a single Pd adatom at an A step (with a square microfacet) of Cu(111) was studied in DFT (PBEsol) (remark: the same calculation in r2SCAN+rVV10 missed its lab check on barriers), where its E_a for hopping on the upper terrace equals 0.062 eV, its migration barrier along the step bottom, by hopping equals 0.399 eV, its activation energy for hopping down over the step edge, starting at the upper edge equals 0.844 eV, its Ehrlich–Schwoebel barrier for hopping (step-descent saddle energy minus terrace saddle energy) equals 0.749 eV, its exchange barrier for interlayer transport down the step, measured from the upper-edge site equals 0.282 eV and its Ehrlich–Schwoebel barrier for exchange (step-descent saddle energy minus terrace saddle energy) equals 0.187 eV. Within RPBE, a Zn monomer at a close-packed step on Ta(110) (remark: the same calculation in r2SCAN+rVV10 missed its lab check on barriers) is found to have an E_a for hopping on the upper terrace of 0.145 eV, a migration barrier along the step bottom, by hopping of 0.198 eV, an activation energy for hopping down over the step edge, starting at the upper edge of 0.271 eV, an Ehrlich–Schwoebel barrier for hopping (step-descent saddle energy minus terrace saddle energy) of 0.196 eV, an exchange barrier for interlayer transport down the step, measured from the upper-edge site of 0.902 eV and an Ehrlich–Schwoebel barrier for exchange (step-descent saddle energy minus terrace saddle energy) of 0.828 eV. Within RPBE, a single Sb adatom at a type-A step edge (square microfacet) of Rh(111) (remark: the same calculation in r2SCAN+rVV10 missed its lab check on barriers) is found to have an E_a for hopping on the upper terrace of 0.207 eV, a migration barrier along the step bottom, by hopping of 0.511 eV, an activation energy for hopping down over the step edge, starting at the upper edge of 0.496 eV, an Ehrlich–Schwoebel barrier for hopping (step-descent saddle energy minus terrace saddle energy) of 0.381 eV, an exchange barrier for interlayer transport down the step, measured from the upper-edge site of 0.577 eV and an Ehrlich–Schwoebel barrier for exchange (step-descent saddle energy minus terrace saddle energy) of 0.462 eV. Within RPBE, an Au monomer at a close-packed step on Nb(110) (remark: the same calculation in r2SCAN+rVV10 missed its lab check on barriers; the slab's magnetism may be an artefact) is found to have an E_a for hopping on the upper terrace of 0.315 eV, a migration barrier along the step bottom, by hopping of 0.316 eV, an activation energy for hopping down over the step edge, starting at the upper edge of 0.301 eV, an Ehrlich–Schwoebel barrier for hopping (step-descent saddle energy minus terrace saddle energy) of 0.094 eV, an exchange barrier for interlayer transport down the step, measured from the upper-edge site of 0.909 eV and an Ehrlich–Schwoebel barrier for exchange (step-descent saddle energy minus terrace saddle energy) of 0.702 eV.